Zn3Ni2Ca in P6/mmm, structure optimized with r2SCAN; PBEsol + Boltzmann transport with a constant mean free path (remark: the same calculation in r2SCAN missed its lab check; may not be converged; so anisotropic that a polycrystal's value can lie far from the mean); 295 K Hall concentration (unsigned, from the mean Hall coefficient): 8.42 ×10²² cm⁻³; μH/λ at 295 K (mean free path λ in nm): 0.625 cm2/V·s
palladosilicide (dipalladium silicide); DFT-PBEsol; a: 6.4622 Å; lattice constant c: 3.4525 Å; vs measured: a = 6.49, c = 3.45 Å (C22 type)
the gas-phase dissociative ionization e⁻ + Te(NH2) → Te⁺ + NH2 + 2 e⁻; ωB97M-V//ωB97X-D3(BJ) (remark: not checked against measurements); 0 K thermochemical threshold energy: 11.23 eV
diamond (carbon), Nb substitutional, defect charge +1, Nb in a relaxed off-site position, scattering by free carriers excluded; r2SCAN + T-matrix and Boltzmann transport (remark: this method missed its lab check on dopants that give free carriers; rough, as it's largely extrapolated to long waves); lattice thermal conductivity at 300 K for a defect concentration of 1 × 10²¹ cm⁻³: 121 W/mK
a-InGaZnO4 cooled at a rate of 270 × 10¹² K/s, Zn atom (bonded to 4 O at 1.92 to 2.26 Å), pristine structure from quench run 3; DFT (r2SCAN) (remark: such values missed their lab check; a learned potential made the glass); ⁶⁷Zn quadrupole coupling C_Q (eQV_zz/h): 32.4 MHz; quadrupolar asymmetry: 0.14
Σ13 (320)[001] symmetric tilt grain boundary in rutile TiO2; DFT (r2SCAN) (remark: not checked against measurements); single-crystal cleavage work parallel to the boundary planes: 2.56 J/m2
Hf5Ge3 in P63/mcm, r2SCAN structure; HSE06 + Boltzmann transport with a constant mean free path (remark: not checked against measurements); [ρ(B) − ρ(0)]/ρ(0) (orbital, B ⊥ J, mean of three axes, Bλ = 100 T nm): 2.0 %; [ρ(B) − ρ(0)]/ρ(0) (orbital, B ⊥ J, mean of three axes, Bλ = 1000 T nm): 41 %; orbital Δρ/ρ (B ∥ I, three-axis average, Bℓ = 100 T nm): 0.76 %; orbital Δρ/ρ (B ∥ I, three-axis average, Bℓ = 1000 T nm): 13 %
H_i in the interfacial region of Si4O5N2 on Si(001), interface 1, 1.3 Å deep in Si, 1 bonded Si neighbours when charged +1, 1 when charged -1; HISS (remark: one site in one model; one charge is only metastable; includes a wider rearrangement of the stack; a lower state of another sort isn't counted; its depth differs with its charge; the same calculation in HSE06 missed its lab check); Et − Ev (+1/0), Si: 1.57 eV
layered hexagonal phase of GaN containing calcium at 16.7% and tantalum at 8.33% of the cation sites, constrained to stay flat, no applied stress, one SQS realization with cell contents Ga36Ca8Ta4N48; DFT (LDA) (remark: not checked against measurements); energy above the wurtzite phase: 299.0 meV per formula unit
Al substituting for Si at the coincidence interface of Si-terminated CoSi2(111) with Si-terminated 3C-SiC(111), one solute atom per 1.10 nm², matched at 9:13 surface cells, rotated by 13.9°, SiC strained by 1.5% and 1.5%; DFT-PBEsol (remark: not checked against measurements; an idealized interface, with no sites tried inside the SiC); segregation energy at the most stable site, relative to a substitutional site in bulk CoSi2 (negative = favorable segregation): -0.31 eV
free pair of neutral beryllium and niobium atoms, b = 0 trajectory on the lowest electronic state found, as a function of relative translational energy; scalar-relativistic Hartree-Fock (remark: not checked against measurements); minimum internuclear distance at a collision energy of 1000 eV: 0.3519 Å; minimum internuclear distance at a collision energy of 3000 eV: 0.2086 Å
Si(CH3)3(OC(CH3)(CHC(CH3)(O)))(ads) on Mo(110); r2SCAN+rVV10//rev-vdW-DF2 (remark: the same calculation in rev-vdW-DF2 missed its lab check); surface binding energy of the adsorbate, Eb (negative if bound): -3.76 eV; E_f (vs. CH4(g), H2O(g), SiH4(g), H2(g)): 2.68 eV
Si(100)-(2×1), with one OH and one H on each dimer, and every OH on the same side of the row, band of the N-C stretch of CH2 bonded to C and N (mixed with the N-C stretch of CH3 bonded to N; skeletal bend at Hf bonded to three N and O; one mode per cell) at the reacting site after the step O-H* + Hf(NEtMe)4 → O-Hf(NEtMe)3* + HNEtMe, 1.2 nm² cell; DFT-PBEsol (remark: not checked against measurements; the product may have lower forms); infrared intensity per cell for polarization perpendicular to the surface: 14 km/mol
IrTiGe in Pnma, r²SCAN geometry, b < a < c setting; hybrid DFT (HSE06); ballistic conductance per unit area across the (001) plane: 0.510 ×10¹⁵ S/m²; ballistic conductance per unit area across the (100) plane: 0.358 ×10¹⁵ S/m²; ballistic conductance per unit area across the (010) plane: 0.423 ×10¹⁵ S/m²; ballistic conductance per unit area across the (110) plane: 0.395 ×10¹⁵ S/m²; ballistic conductance per unit area across the (101) plane: 0.447 ×10¹⁵ S/m²; ballistic conductance per unit area across the (011) plane: 0.464 ×10¹⁵ S/m²
wurtzite ZnO in P63mc, Sc on Zn's site, charge +1, no free-carrier scattering, 1e20 defects/cm³; HSE06 (partly with r2SCAN force constants) + T-matrix and Boltzmann transport (remark: the same calculation in r2SCAN missed its lab check on dopants that give free carriers); avg. phonon-defect scattering rate (ΔM only, f = 1.5 THz): 0.077 ns⁻¹; avg. phonon-defect scattering rate (ΔM only, f = 2 THz): 0.26 ns⁻¹; avg. phonon-defect scattering rate (ΔM only, f = 3 THz): 2.6 ns⁻¹; avg. phonon-defect scattering rate (ΔM only, f = 4 THz): 7.6 ns⁻¹
surface reaction CCCHCC_ads → CCCCC_ads + H_ads on CoAl(110), Al/Co termination; optB88-vdW//rev-vdW-DF2 (remark: the same calculation in rev-vdW-DF2 missed its lab check); activation energy (Ea) relative to the adsorbed reactant state: 1.70 eV
InNi2Y2 in Cmmm, at the r2SCAN equilibrium geometry, lattice constants ordered c < a < b; DFT (r2SCAN); ballistic conductance per unit area across the (111) plane: 0.624 ×10¹⁵ S/m²
Ru_Al at the Σ5 (310)[001] STGB of CsCl-type IrAl, Γ = 1/0.85 atoms/nm²; RPBE (remark: not checked against measurements); Rice-Wang strengthening energy per solute atom (positive = strengthening, negative = embrittling), solute in its most stable site on either fracture surface: 0.73 eV
TiO2:Sc,Mo (rutile, 2 Sc_Ti + 1 Mo_Ti in 8 f.u.), energetically preferred among the configurations studied, free of stress, space group No. 44 (Imm2), a ≤ b (ideal rutile host axes); r2SCAN+rVV10 (remark: this method missed its lab check; the cell is polar, so this may be a frozen ferroelectric's response; undoped rutile TiO2 comes out much too soft); soft TO mode frequency for E ∥ a: 99 1/cm; soft-mode wavenumber along b: 99 1/cm; c-axis soft-mode frequency: 105 1/cm; soft-mode dielectric strength normalised to the sum over all polar phonons (E ∥ a): 0.22; soft-mode dielectric strength normalised to the sum over all polar phonons (E ∥ b): 0.22; relative weight of the soft mode in the phonon part of the permittivity (E ∥ c): 0.22
the reaction Al(N(CH3)2)2F* → Al(N(CH3)2)F* + N(CH3)2* on Al-terminated γ-TiAl(110); optB88-vdW//rev-vdW-DF2 (remark: this method puts whole depositions too far uphill); reaction energy relative to isolated adsorbed species, without coadsorbate interactions: 0.35 eV
dissociation of adsorbed AlH(CH3)F into Al(CH3)F* and H* on Al-terminated Al3Ta(110); rev-vdW-DF2 (remark: this method puts whole depositions too far uphill); reaction energy relative to isolated adsorbed species, without coadsorbate interactions: 0.64 eV
CH2CH* fragmentation step giving CH2* + CH* on an Co(0001) slab; RPBE//rev-vdW-DF2; activation energy (Ea) relative to the adsorbed reactant state: 0.91 eV
SiCl2 adsorbed on the Si-terminated CoSi2(111) surface; optB88-vdW//rev-vdW-DF2 (remark: the same calculation in rev-vdW-DF2 missed its lab check on binding energies); harmonic ΔG_ads at 200 °C, 10 Pa: -0.87 eV; harmonic ΔG_ads at 300 °C, 10 Pa: -0.61 eV; harmonic ΔG_ads at 400 °C, 10 Pa: -0.36 eV
Ru(0001)-(2×2) with 0.25 ML of O in hcp sites, surface Ru atom (bonded to 9 Ru, and to O and C of the adsorbate; 1.2 Å below the adsorbate-free surface's top heavy atom; one of 2 alike) beside intact adsorbed CoCp(CO)2, at a coverage of 0.99/nm²; r2SCAN+rVV10; minimum bond distance r_min(Ru–Ru): 2.55 Å; max. Ru-Ru bond distance: 2.76 Å; bond length between surface Ru and adsorbate O: 2.17 Å; bond length between surface Ru and adsorbate C: 2.18 Å